At the GGA-PBEsol level, GaSc5N6 (P-6m2) shows an atomic volume of 13 A^3/atom.

According to DFT-LDA, ordered Hf0.25Ti0.75O2 (P2/m, monoclinic) has a calculated VBM–CBM gap of 2.0 eV.

According to r2SCAN meta-GGA, V2Ti2O7 (Ima2, orthorhombic) has a magnetization M of 0.4 μB/atom.

At the GGA-PBE level, Ti8Si5Ge3 (C2/m) (-1% biaxial strain in the (100) plane) shows a longest Ti bond length in the first coordination shell of 3.108 Å and a lattice strain Δd/d_0 of the (100) planes of 1.436 %.